DFT results

crystal  functional  shortest B–Ni bond length between adsorbate and surface [Å]  shortest B–Si bond length between adsorbate and surface [Å]
atomic B adsorbed on Ni-terminated δ-Ni2Si(100) (axes b < a < c)  rev-vdW-DF2  1.92  2.10